First-principles data

DFT (r2SCAN) run on Hf3ZrC3N in Amm2, orthorhombic finished: formation energy = -1.4 eV/atom
BLYP run on Ti5NbCo6 in Immm, orthorhombic finished: formation energy = -0.4 eV/atom
DFT (PBEsol) run on Zn3SiGe2C3S3 in P31m, trigonal, P31m ordering, 33% unlike pairs finished: formation energy = -0.1 eV/atom
DFT (r2SCAN) run on Pd2Ge in P63/mmc, hexagonal finished: formation energy = -0.4 eV/atom
rev-vdW-DF2 run on MnNbS4 in P2/m, monoclinic finished: formation energy = -0.9 eV/atom
DFT (PBEsol) run on Co5NiS8 in F-43m, cubic finished: formation energy = -0.6 eV/atom
hybrid DFT (HSE06) run on Fe6InSi in R-3m, rhombohedral, moments aligned ferromagnetically (remark: doubtful: it includes the strain energy of another functional's geometry) finished: formation energy = 0.1 eV/atom
PET-OMat-S (machine-learned potential) run on LaMn2Al5 in I4/mmm, tetragonal finished: formation energy = -0.2 eV/atom
DFT (r2SCAN) run on In3Se4 in R-3m, rhombohedral (remark: doubtful: it includes the strain energy of another functional's geometry) finished: formation energy = -0.6 eV/atom
DFT-LDA run on MgZn7S4Se4 in P3m1, trigonal (remark: doubtful: it includes the strain energy of another functional's geometry) finished: formation energy = -0.8 eV/atom
r2SCAN-L run on Hf2IrRhPd2Ga2 in P-4m2, tetragonal (remark: doubtful: it includes the strain energy of another functional's geometry) finished: formation energy = -0.7 eV/atom
DFT (r2SCAN) run on ScFeC2 in Amm2, orthorhombic (remark: doubtful) finished: formation energy = -0.3 eV/atom
DFT (r2SCAN) run on Ba2AlAgO4 in P4/mmm finished: formation energy = -2.5 eV/atom
r2SCAN+rVV10+SOC run on LaIrPb2 in Cmcm, orthorhombic (remark: doubtful: it includes the strain energy of another functional's geometry) finished: formation energy = -0.4 eV/atom
DFT (r2SCAN) run on Sr2CaAsPO8 in R3m, rhombohedral finished: formation energy = -2.8 eV/atom
DFT (r2SCAN) run on Bi2TaAsO8 in P2/c, monoclinic finished: formation energy = -1.9 eV/atom